When cubic LaPt4Sn in F-43m is calculated with r2SCAN, the energy of formation is -0.8 eV per atom. When triclinic C19H13ClN2O2 in P-1 is calculated with r²SCAN+rVV10, the energy of formation is -0.1 eV per atom. When orthorhombic TiCoCu in Cmcm is calculated with r2SCAN, the energy of formation is -0.2 eV per atom. When tetragonal Ti4PdIn in P4/mmm is calculated with r2SCAN, the energy of formation is -0.3 eV per atom.